First-principles data

Task: estimate the HSE06 ΔSCF on r2SCAN+rVV10 geometries result for a C atom (bonded to 3 H and Si; one of 3 alike) of intact adsorbed SiMe3(NMe2) on hydroxylated anatase TiO$_2$ (001) facet with 4.7 singly coordinated OH groups per nm² (surface coverage 0.78 nm⁻²) (remark: not checked against measurements; the real surface's full reconstruction is left out; at best metastable, as a reacted form is lower).
Answer: shift in carbon 1s binding energy from its value for C bonded to 3 H and one Si in N,N-dimethyltrimethylsilylamine vapour -0.38 eV

Task: estimate the r2SCAN ΔSCF on r2SCAN+rVV10 geometries result for a C atom (bonded to 3 H and C; one of 2 alike) of intact adsorbed SiMe3(NEt2) on uncovered (110) face of molybdenum (surface coverage 0.89 nm⁻²) (remark: not checked against measurements; the hole is probably overscreened in this small cell; a charge-transfer final state, so the main line may lie higher).
Answer: core-level C 1s binding-energy shift (relative to C bonded to 3 H and C in gaseous SiMe3(NEt2), after adding the adsorbate-free surface's work function) -0.03 eV and final-state (screening) part of the C 1s shift (relative to C bonded to 3 H and C in gaseous SiMe3(NEt2), after adding the adsorbate-free surface's work function) -1.81 eV

Task: estimate the PBEsol ΔSCF on r2SCAN geometries result for a C–vacancy defect pair (CSi–VSi) in quartz (SiO$_2$) (#154) (charge 0, atom: C with 4 O at 1.36 to 1.48 Å, part of the defect) (remark: such values missed their lab check).
Answer: C 1s XPS chemical shift vs. C on the Si site (q = 0) -0.47 eV

Q: What does PBEsol ΔSCF on r2SCAN+rVV10 geometries give for a C atom (in C2H6Al; bonded to 3 H and Al) of reacted AlMe3 (split into C2H6Al (on Al and N) and CH3 (on Al)) on pristine AlN(10$\bar{1}$0) (surface coverage 1.08 nm⁻²) (remark: not checked against measurements; other products may be lower)?
A: The ΔBE(C 1s) vs. C bonded to 3 H and Al in AlMe3(g) is -0.80 eV.

Task: estimate the PBEsol ΔSCF on HSE06 geometries result for a C atom (bonded to 1 N at 1.54 Å and 3 Si at 1.90 to 1.94 Å; bonded to the added N; 3.7 Å into the 4H-SiC from the interface at the Si face (0001) of 4H-SiC) at a C vacancy with 3 N in place of 3 Si beside it (charge -3; 3.8 Å into the 4H-SiC from the interface at the Si face (0001) of 4H-SiC) in a stack of SiO$_2$ on the basal planes of 4H-SiC (remark: atoms' shifts narrowly missed their lab check; one small model of the interface; includes a wider rearrangement of the stack; atoms move off their sites).
Answer: C 1s core-level shift relative to the mean binding energy inside defect-free 4H-SiC 0.30 eV, ΔE$_{init}$(C 1s) relative to the mean binding energy inside defect-free 4H-SiC 0.32 eV and final-state contribution to the C 1s core-level shift relative to the mean line inside defect-free 4H-SiC -0.02 eV

Q: What does PBEsol ΔSCF on r2SCAN+rVV10 geometries give for a C atom (in C11H24N3Zr; bonded to 3 H and N; C-N 1.47 Å; one of 4 alike) of reacted ZrCp(NMe2)3 (turned into C11H24N3Zr (with H from the slab, on O)) on Si(100)-(2×1):H,OH with one of each on every dimer and all OH along the same edge of the row (surface coverage 0.85 nm⁻²) (remark: not checked against measurements; other products may be lower)?
A: The C 1s BE shift vs. C bonded to 3 H and N in ZrCp(NMe2)3(g) is -0.49 eV.

Task: estimate the PBEsol ΔSCF on r2SCAN+rVV10 geometries result for a C atom (bonded to H, 2 C and Hf; one of 5 alike) of intact adsorbed HfCp(NMe2)3 on bare m-HfO$_2$($\bar{1}$11) surface (surface coverage 0.76 nm⁻²) (remark: not checked against measurements).
Answer: C 1s XPS chemical shift vs. C bonded to H, 2 C and Hf in the free HfCp(NMe2)3 molecule -0.18 eV

Q: What does PBEsol ΔSCF on r2SCAN+rVV10 geometries give for a C atom (bonded to 3 H and N; one of 2 alike) of intact adsorbed 1,3-dimethylimidazol-2-ylidene on uncovered (110) face of tungsten (surface coverage 0.88 nm⁻²) (remark: not checked against measurements)?
A: The core-level C 1s binding-energy shift (relative to C bonded to 3 H and N in gaseous IMe, after adding the adsorbate-free surface's work function) is -0.79 eV.